{"formula": "adlayer of Me-amd on Si-terminated IrSi(011) (axes b < a < c)", "case": "1.57 nm² cell, Me-amd: N,N'-dimethylacetamidinate", "xc": "optB88-vdW//rev-vdW-DF2", "remark": "not checked against measurements", "E_f/adsorbate (mean) at 0.6 per nm², gas references CH4, NH3 and H2 [eV]": 2.33, "E_f/adsorbate (mean) at 1.3 per nm², gas references CH4, NH3 and H2 [eV]": 2.37, "E_f/adsorbate (mean) at 1.9 per nm², gas references CH4, NH3 and H2 [eV]": 2.46, "E_f/adsorbate (mean) at 2.5 per nm², gas references CH4, NH3 and H2 [eV]": 2.49, "E_f/adsorbate (mean) at 3.2 per nm², gas references CH4, NH3 and H2 [eV]": 2.70, "E_f/adsorbate (mean) at 3.8 per nm², gas references CH4, NH3 and H2 [eV]": 2.97}
{"formula": "ZrO2 in the amorphous state", "case": "reaction Zr-O + NH3 → Zr-NH2 + H-O of one molecule with one Zr-O bond, for cleavage of one 2.03 Å bond selected for a low transition-state energy, where the attacked Zr has 7 O neighbors and the departing O has 3 Zr neighbors, with angles of 106° and 110° to the bond at that O", "xc": "PBE0-D3(BJ) on r2SCAN+rVV10 geometries", "remark": "not checked against measurements; a learned potential made the glass; other bonds change too; the search is unsure in glasses with a metal", "energy of the pre-reaction complex relative to the gas-phase molecule and the bare glass [eV]": -0.51}
{"formula": "underdense amorphous InGaZnO4 of density 5.53 g/cm³", "case": "O atom (bonded to 2 Ga and 1 Zn; 2.50 Å from the defect) at interstitial H (charge -1; as H on metal; nearest metals Ga at 1.5 Å, Ga at 2.5 Å, Ga at 2.6 Å, Zn at 3.2 Å and Ga at 3.4 Å)", "xc": "r²SCAN", "remark": "such values missed their lab check; a learned potential made the glass; usually not the lowest form at this charge; includes a lasting rearrangement of the glass", "¹⁷O QCC (C_Q) [MHz]": 5.59, "quadrupolar asymmetry": 0.65}
{"formula": "LaRhSi", "sg": "P213", "case": "r2SCAN structure", "xc": "HSE06 + Boltzmann transport with a constant mean free path", "remark": "not checked against measurements", "transverse Lorentz-force magnetoresistance Δρ/ρ (mean over three axes, B × MFP = 100 T nm) [%]": 0.59, "transverse Lorentz-force magnetoresistance Δρ/ρ (mean over three axes, B × MFP = 1000 T nm) [%]": 39, "orbital LMR at B × MFP = 100 T nm (mean of three axes) [%]": 0.26, "orbital LMR at B × MFP = 1000 T nm (mean of three axes) [%]": 11}